{"compound": "trigonal AlSiO3", "space_group": "No. 162", "system": "under biaxial strain of +1.5% in the (0001) plane, other dimensions fixed", "method": "GW (G₀W₀@r²SCAN)", "computed minimum direct energy gap [eV]": 8.210}
{"compound": "trigonal SrZrTeO6", "space_group": "No. 149", "system": "under 9 GPa", "method": "TPSS", "optical absorption threshold at 10 per micron [eV]": 4.235, "R at 589 nm [%]": 11.68, "n(589 nm)": 2.038, "Im(ñ) at 589 nm": 0.000, "n(193 nm)": 2.293, "Im(ñ) at 193 nm": 0.600}
{"compound": "rhombohedral CsTaCl6", "space_group": "No. 148", "method": "WC", "enthalpy of formation [eV/atom]": -1.86, "experiment": "CsTaCl6 (phase not stated): formation enthalpy = -1410 kJ/mol (single crystal, 298 K)"}
{"compound": "triclinic As4TeO7", "space_group": "No. 2", "method": "r²SCAN+D3(BJ)", "harmonic average of the effective mass of holes over crystal directions [mₑ]": 1.999}
{"compound": "C16H20S2", "space_group": "P-1", "method": "HSE06+D3(BJ)", "remark": "doubtful: the cell isn't fully relaxed", "computed minimum direct energy gap [eV]": 3.394, "harmonic average of the effective mass of holes over crystal directions [mₑ]": 3.262}
{"compound": "4H-SnS2", "space_group": "No. 186", "system": "under 4 GPa", "method": "r²SCAN+D3(BJ)", "volume change [%]": -9.049}
{"compound": "monoclinic C6Cl4O2", "space_group": "No. 14", "system": "under biaxial strain of +1.5% in the (001) plane", "method": "HSE06+D3", "computed VBM–CBM gap [eV]": 2.60}
{"compound": "tetragonal Ru2CoAl", "space_group": "No. 123", "method": "PBEsol+SOC", "net magnetization [Bohr magnetons per atom]": 0.45}